DFT results

SrCu2Ga (R-3m), (0001) facet / PBEsol / surface energy: 0.84 J/m2
Y6SbSe4 (Cmcm) / r2SCAN+rVV10 / bulk modulus: 79 GPa
Ba2Ca2Zn (I4/mmm) / r2SCAN+rVV10 / density: 3.26 g/cm³ / energy above competing phases: 24 meV/atom / cohesive energy: 2.19 eV/atom / states at Fermi level: 0.83 per eV per atom
TbCoC (P42/mmc), (1 0 2) facet / r2SCAN / surface energy: 1.93 J/m2
AlGe (P-1) / r2SCAN / mean energy of a set of vacancies: 1.74 eV
Zr5N (C2/c), no spin / r2SCAN / density: 6.46 g/cm³ / cohesive energy: 6.20 eV/atom / states at Fermi level: 0.652 per eV per atom
double perovskite Ca3TeO6 / HSEsol / volume: 12.6 Å³/atom
Sr6Nb2O11 (P1) / HSE06 / calculated band gap: 5.05 eV
BiCoC3O3 (I41/amd) / r2SCAN+rVV10 / shear modulus: 4 GPa / Young's modulus: 12 GPa
YIr2P (I41/amd) / r2SCAN / formation energy: -1.10 eV/atom
Ca7ZnV8O16 (C2/m), (1 0 -1) facet / r2SCAN / surface energy: 1.63 J/m2
Mg5Au2 (Ibam), neutral Mg vacancy, Mg-rich / r2SCAN / formation energy: 1.02 eV
NaInO2 (R-3m) / the study of doping limits (r2SCAN, against HSE06's band edges) / n-type doping limit below the conduction-band bottom: -0.71 eV / p-type doping limit above the valence-band top: 0.81 eV
KNH2 (P21/m), scheme: MBD-FI, parts: layers / HSE06 without dispersion (on r2SCAN+rVV10's structures) / exfoliation energy in HSE06 without a dispersion term: 4.1 meV/Å²
MnIr3Al4 (Pmmm) / r2SCAN / magnetic moment: 0.35 μB/atom
alpha-BaZr(PO4)2 (C2/m) / r2SCAN / mean surface energy of the equilibrium shape: 0.72 J/m² / share of the equilibrium shape on its main form of face: 52 % / flatness of the equilibrium shape: 1.44 / elongation of the equilibrium shape: 1.01 / sphericity of the equilibrium shape: 0.86 / formation energy of a 5 nm particle: -2.991 eV per atom
LaAuTe2 (Pbcm) / r2SCAN+rVV10 / shear modulus: 21 GPa / Young's modulus: 54 GPa
CaZnOS (P63mc) / r2SCAN / density: 3.69 g/cm³ / energy above competing phases: 5 meV/atom / cohesive energy: 4.43 eV/atom [lab value: density 3.66 g/cm³ (hexagonal, calculated from lattice parameters)]
Pb2ZrTiO6 (P4mm) / r2SCAN+U / bulk modulus: 109 GPa [lab value: PbZr0.5Ti0.5O3 (alloy): bulk modulus 76 GPa (ceramic, sample possibly porous)]
V5AlC2 (Immm), (0 1 0) facet / r2SCAN / surface energy: 2.69 J/m2
TiCoB3 (Cmcm), (101) surface, no spin / r2SCAN / surface energy: 3.02 J/m2
GaAlSb2 (R3m), (11-20) facet, slab: large / the study of adsorption in HSE06+D4 (starting from r2SCAN's structures) / adsorption energy of NH3 by HSE06+D4: -1.61 eV
Mg15Zn9Se16S8 (P1), no spin / r2SCANh / density: 3.62 g/cm³
Sr2(PO4)I (P21/c) / r2SCAN / shear modulus: 18 GPa / Young's modulus: 46 GPa